Computed values

| formula | space group | system | method | remark | result |
|---|---|---|---|---|---|
| NiPdSi₂(100) slab | P2₁ | 9.0 Å slab | r2SCAN meta-GGA | - | density of states within about 0.2 eV of the Fermi energy 0.336 states/eV per atom |
| MgPb | C2/m | - | DFT (PBE) | - | density of states within about 0.2 eV of the Fermi energy 0.448 states/eV per atom; Fermi-surface average of vF 9.189 10⁵ m/s |
| CsCl-type TaW(110) slab | - | 9.2 Å slab | DFT (PBE) | - | density of states within about 0.2 eV of the Fermi energy 0.840 states/eV per atom |
| AlBAsSb | R3m | - | DFT (PBE) | - | density of states within about 0.2 eV of the Fermi energy 0.194 states/eV per atom; Fermi-surface average of vF 3.904 10⁵ m/s |
| C40 NbSi2 | P6222 | (0001) surface, 4.4 Å film | DFT (PBE) | - | density of states within about 0.2 eV of the Fermi energy 0.553 states/eV per atom |
| ZrNi | - | (010) film, about 10 Å thick, with Ti for the outermost Zr | DFT (PBEsol) | - | density of states within about 0.2 eV of the Fermi energy 1.224 states/eV per atom |
| bcc niobium(110) slab | - | 11.7 Å slab | DFT (PBE) | - | density of states within about 0.2 eV of the Fermi energy 1.428 states/eV per atom |
| NbRu2Al | P4/mmm | (110) surface, 4.3 Å film | DFT (PBE) | - | density of states within about 0.2 eV of the Fermi energy 0.907 states/eV per atom |
| Mg₂PtAg(110) slab | P4/mmm | 4.4 Å slab | DFT (PBEsol) | doubtful | density of states within about 0.2 eV of the Fermi energy 0.411 states/eV per atom |
| PtCu₂Al₂(001) slab | C2/m | 13.4 Å slab | DFT (PBE) | - | density of states within about 0.2 eV of the Fermi energy 0.295 states/eV per atom |
| bcc iron(001) slab | Im3̄m | 21.2 Å slab | r2SCAN+rVV10 | - | density of states within about 0.2 eV of the Fermi energy 0.679 states/eV per atom; degree of spin polarisation around EF -64.09 %; max. atomic spin moment ms 3.158 Bohr magnetons |
| Ti₄CN₃(010) slab | C2/m | 4.5 Å slab | DFT-LDA | doubtful | density of states within about 0.2 eV of the Fermi energy 0.405 states/eV per atom |
| L12 Ag₃Mg(111) slab | Pm3̄m | 4.8 Å slab | PBE+D3(BJ) | doubtful: the k-mesh, or the interpolation on it, may be too coarse | density of states within about 0.2 eV of the Fermi energy 0.346 states/eV per atom |
| Ag₂NiSn | P4/nmm | - | DFT-LDA | - | density of states within about 0.2 eV of the Fermi energy 0.456 states/eV per atom |
| CrMnB₈(100) slab | C2/m | 10.8 Å slab | DFT (PBE) | - | density of states within about 0.2 eV of the Fermi energy 0.202 states/eV per atom |
| Ni₂TlS₂ | I4/mmm | - | r2SCAN meta-GGA | - | density of states within about 0.2 eV of the Fermi energy 0.885 states/eV per atom |
| HfTaC₂ | R3̄m | - | DFT (PBEsol) | - | density of states within about 0.2 eV of the Fermi energy 0.280 states/eV per atom; Fermi-surface average of vF 7.472 10⁵ m/s |
| Fe₂NiO₃(001) slab | I4/mmm | 13.0 Å slab | DFT (PBE) | - | density of states within about 0.2 eV of the Fermi energy 0.698 states/eV per atom; degree of spin polarisation around EF -89.74 %; max. atomic spin moment ms 3.434 Bohr magnetons |
| CdGeN₂ (cadmium germanium nitride) | P3m1 | - | DFT (PBEsol) | - | density of states within about 0.2 eV of the Fermi energy 0.117 states/eV per atom |
| FeCoNi(100) slab | I4mm | 4.9 Å slab | WC | - | density of states within about 0.2 eV of the Fermi energy 1.228 states/eV per atom; degree of spin polarisation around EF -70.38 %; max. atomic spin moment ms 2.914 Bohr magnetons |
| YTaSi₂(010) slab | Pmc2₁ | 15.9 Å slab | DFT (PBE) | - | density of states within about 0.2 eV of the Fermi energy 0.481 states/eV per atom |
| HfVS₄ | C2/m | - | r2SCAN meta-GGA | - | density of states within about 0.2 eV of the Fermi energy 0.327 states/eV per atom; degree of spin polarisation around EF 88.88 %; max. atomic spin moment ms 1.127 Bohr magnetons |
| TiSi (titanium monosilicide) | Cmmm | - | DFT (PBEsol) | - | density of states within about 0.2 eV of the Fermi energy 0.564 states/eV per atom |
| Fe₂CoNi(110) slab | P4/mmm | 8.2 Å slab | AM05 | - | density of states within about 0.2 eV of the Fermi energy 0.840 states/eV per atom; degree of spin polarisation around EF -63.64 %; max. atomic spin moment ms 2.917 Bohr magnetons |
| fct CoPt(110) slab | - | 9.4 Å slab | DFT (PBEsol) | - | density of states within about 0.2 eV of the Fermi energy 1.405 states/eV per atom; degree of spin polarisation around EF -70.78 %; max. atomic spin moment ms 2.083 Bohr magnetons |
| HfZrCN | P3m1 | - | optB88-vdW | - | density of states within about 0.2 eV of the Fermi energy 0.317 states/eV per atom; Fermi-surface average of vF 5.080 10⁵ m/s |
| PbGeCTe | R3m | - | rev-vdW-DF2 | - | density of states within about 0.2 eV of the Fermi energy 0.242 states/eV per atom; Fermi-surface average of vF 12.36 10⁵ m/s |
| Ni2SeTe | P4mm | sheet, 3 layers | PBE+D3(BJ) | - | density of states within about 0.2 eV of the Fermi energy 1.036 states/eV per atom |
| h-TiAl₂ | - | - | r2SCAN meta-GGA | - | density of states within about 0.2 eV of the Fermi energy 0.400 states/eV per atom |
| Zr₂N(001) slab | P4₂/mnm | 4.9 Å slab | DFT (PBEsol) | - | density of states within about 0.2 eV of the Fermi energy 0.979 states/eV per atom |
| Ti3CoPd2Ge3 | Amm2 | (010) surface, 17.2 Å film | WC | - | density of states within about 0.2 eV of the Fermi energy 0.755 states/eV per atom |
| VCrAs2 | Pmc21 | - | DFT-LDA | - | density of states within about 0.2 eV of the Fermi energy 0.777 states/eV per atom |